Computed values

gas-phase ligand exchange Rh(EtCp)(cod) + AlCl3 → Rh(cod)Cl + Al(EtCp)Cl2, cod: 1,5-cyclooctadiene
functional: ωB97X-D3(BJ)
bond length r(Rh–C) (reactant 1, reacting bond): 2.21 Å
Rh–C Mayer bond order in the first reactant (reacting bond): 1.80
Rh partial charge in the first reactant (Hirshfeld scheme): 0.35 e
Al–Cl bond length (reacting bond, second reactant): 2.07 Å
MBO(Al–Cl) for the reacting bond in the second reactant: 1.27
charge on the aluminum centre in the second reactant by Hirshfeld partitioning: 0.54 e